DFT results

At the B3LYP+SOC level, monoclinic Ba4Y3LuO10 (space group Cm, #8) shows an enthalpy of mixing ΔH_mix from the Ima2 end members Ba2Lu2O5 and Ba2Y2O5 of -3.063 meV per atom.